Task: estimate the LAK on r2SCAN geometries result for a Zn atom (bonded to 4 O at 1.93 to 2.09 Å) in amorphous gallium-zinc oxide (1:2 Ga:Zn) (defect-free quenched configuration #5) (remark: such values missed their lab check; a learned potential made the glass).
Answer: electric quadrupole interaction constant C_Q(⁶⁷Zn) -23.6 MHz